Computed values

polar orthorhombic HfO2 (space group 29) with cation-site Gd at 6.25% and compensating O vacancies on 1.56% of the O sublattice, (111)-oriented film at +2% epitaxial strain, biaxial, one Hf30Gd2O63 special quasirandom structure, uniform switching through the t-phase by LDA (remark: the same calculation in r2SCAN+rVV10 missed its lab check; the tetragonal structure is no minimum here, so the path may pass by others; real films switch at far lower fields) -> intrinsic coercive field from the path's steepest slope (forward) 10.0 MV/cm, intrinsic coercive field from the path's steepest slope (backward) 9.8 MV/cm
initially bare Al(110), then modified (added O: 2.2 per nm²), recoil ejection of O from the surface, kick along the outward normal to the O atom, which has 3 O-Al bonds to the surface and is outermost, 0.90 nm² cell at 0 K by r2SCAN molecular dynamics (remark: not checked against measurements) -> outward kinetic energy left to the O once it has escaped (estimated after a recoil of 9.691 eV) 0.81 eV, outward kinetic energy left to the O once it has escaped (estimated after a recoil of 10.64 eV) 2.08 eV
gas-phase dissociation SbH2(NHtBu) → SbH2 + NHtBu by CCSD(T)//ωB97X-D3(BJ) (remark: not checked against measurements) -> bond dissociation energy at 0 K 2.36 eV
the aqueous cleavage of the Si-O bond of Si(OH)3-OSi(OH)3 (a cluster model of SiO2) by HF, 2 further explicit waters, etchant at 1 mol/L, associative path by LC-ωPBE-D3(BJ)/SMD//B3LYP-D4 (remark: this method missed its lab check; in ωB97M-V/SMD it lies below a neighboring minimum, so is no barrier from that side) -> Gibbs energy of the second transition state relative to the separated reactants (H transfer, 25 °C) 41.2 kJ/mol
amorphous As2Se3, reaction As-As + HCl → As-Cl + H-As of one molecule with one As-As bond, at one 2.55 Å bond picked for a low transition state, with the attacked As bonded to 2 Se and 1 As, and the leaving As to 1 Se and 2 As at angles of 85° and 101° to the bond by transition-state theory on r2SCAN+rVV10 (remark: not checked against measurements; a learned potential made the glass; may be several orders of magnitude too high; the highest of 2 saddles; a higher saddle may lie on the way; no tunnelling or back reaction) -> log10 of the rate constant in s⁻¹ (once the molecule is beside the bond, 25 °C) -4.4, log10 of the rate per bond in s⁻¹ (in equilibrium with the gas at 1 bar, 25 °C) -4.6
amorphous InGaZnO4 surface at a coverage of 6.9 OH per nm², Ru atom (in a molecule with no bond to the surface; bonded to 10 C) of intact adsorbed RuCp2, coverage = 0.86/nm2 by HSE06 ΔSCF on r2SCAN+rVV10 geometries (remark: its lab check passed, but had no case like this; one small patch, and a learned potential made the glass; the surface is metastable, as it has a lower form; its calibration, in a metal, may not carry over; less sure for a transition metal in a compound) -> core-level Ru 3d5/2 binding energy (from the vacuum level of the adsorbate-free surface, calibrated to one measured line) 285.39 eV
the reaction CH3CH2OH* → CH3CHOH* + H* on Ir(111) precovered with 7.8 Cl per nm², 1.03 nm² cell by harmonic transition-state theory on RPBE//rev-vdW-DF2 (remark: the layer rearranges into a higher form than its reference, and a lower one may exist; the search may have missed a lower arrangement of the layer; the barrier may be too low, as DFT didn't follow the whole path; the reactant is unbound in this method, so this means little) -> log10 of the forward rate constant in s⁻¹ (200 °C) -0.4, log10 of the forward rate constant in s⁻¹ (300 °C) 1.7, log10 of the forward rate constant in s⁻¹ (400 °C) 3.3
solid Fe(tmeda)(C6H14N3)2 (C6H14N3 has SMILES CC[N-]N=NC(C)(C)C), molecular crystal, space group Pna21, 4 formula units per primitive cell, an ordered model of a disordered crystal by r2SCAN-D4//rev-vdW-DF2 (remark: the same calculation in rev-vdW-DF2 missed its lab check on differences between like compounds) -> static sublimation energy (no vibrations) 114.1 kJ/mol, sublimation enthalpy at 298 K (estimated as the static energy minus 2RT) 109.1 kJ/mol, D4 dispersion part of the static sublimation energy 79.8 kJ/mol
initially bare Si(111)-(2×2) adatom–rest-atom surface after adsorption of 3.9 HCl per nm², reaction HCl(g) → HCl(surface, split or whole), 1.53 nm² slab cell by rev-vdW-DF2//r2SCAN+rVV10 (remark: r2SCAN+rVV10 missed its lab check on metals; a rebuilt layer, which a real surface needn't reach) -> mean reaction energy (from zero up to this coverage) -2.52 eV, mean reaction energy (from 2.0 per nm² up to this coverage) -2.38 eV
amorphous GaZnO_x (Ga/Zn = 1/2), Zn atom (neighbours O at 1.96, 1.97, 2.02 and 2.06 Å; nearest metal Zn at 2.86 Å; 3.05 Å from the defect) at interstitial H (charge +1; as a hydroxyl; nearest metals Zn at 2.3 Å, Zn at 2.4 Å, Ga at 2.6 Å, Zn at 2.7 Å and Zn at 3.1 Å) by LAK on r2SCAN geometries (remark: such values missed their lab check; a learned potential made the glass; includes a lasting rearrangement of the glass) -> quadrupole coupling C_Q of ⁶⁷Zn -15.9 MHz, field-gradient asymmetry η 0.66
niobium trialuminide (I4/mmm, No. 139), D0₂₂, shear (110)/[1-10], all other stress components relaxed by r2SCAN -> distance between the Nb-Al neighbours that the load stretches most (at 0% shear strain) 2.875 Å, distance between the Nb-Al neighbours that the load stretches most (at 1.4% shear strain) 2.885 Å, distance between the Nb-Al neighbours that the load stretches most (at 3.5% shear strain) 2.901 Å, distance between the Nb-Al neighbours that the load stretches most (at 7% shear strain) 2.930 Å, distance between the Nb-Al neighbours that the load stretches most (at 10.5% shear strain) 2.962 Å, distance between the Nb-Al neighbours that the load stretches most (at 14% shear strain) 2.996 Å
GaAl7N8 (Cm, No. 8), silver interstitial defect, ordered phase of the alloy, optimal growth conditions for incorporation, Ag chemical potential 0 eV relative to its elemental reference by r2SCAN with HSE06 band edges (remark: a lower state may be missing; an unsure finite-size correction; not checked against measurements) -> formation energy with Fermi level at valence band top (charge +3) 4.52 eV, formation energy with Fermi level at valence band top (charge +2) 4.37 eV
rutile SnO2 (P42/mnm), Ta on Sn's site next to Zn on Sn's site, charge +1, spin 1, about C1 symmetry, nucleus: Ta with 6 O at 1.86 to 2.09 Å, part of the defect, 4.9 Å from the atom with the most spin by DD-PBE0 on HSE06 geometries (remark: transition-metal guests' couplings missed their lab check; the isotropic part lacks core polarization) -> axial ¹⁸¹Ta hyperfine coupling b (A∥ = a + 2b) -0.07 MHz
amorphous indium gallium zinc oxide with an atomic ratio of In:Ga:Zn = 10:1:1, O atom (bonded to 3 In; 3.79 Å from the defect) at interstitial H (charge +1; as a hydroxyl; nearest metals In at 2.5 Å, In at 2.6 Å, In at 2.6 Å, In at 2.7 Å and In at 3.2 Å) by r2SCAN (remark: such values missed their lab check; a learned potential made the glass) -> quadrupole coupling C_Q of ¹⁷O 5.28 MHz, field-gradient asymmetry η 0.67
α-cristobalite SiO2(101) with 4.9 single silanols per nm², band of the symmetric C-H stretch of CH3 bonded to Si (3 modes per cell) at the reacting site before the step O-SiMe3* + MgCp2 → O-Mg(C5H5)* + Si(C5H5)Me3 (earlier: SiMe3(NMe2) binds at O-H and loses NMe2 as HNMe2), 1.6 nm² cell by r2SCAN+rVV10 -> mean length of the stretching bonds 1.095 Å, Cartesian force constant between the bond's two atoms (along the bond) 30.0 eV/Å²
amorphous In-Zn oxide (In:Zn = 1:1), O atom (bonded to 1 In and 3 Zn at 1.93 to 2.19 Å), defect-free, quenched sample 5 by r2SCAN with semicore states (remark: such values missed their lab check; a learned potential made the glass) -> quadrupole coupling C_Q of ¹⁷O 2.40 MHz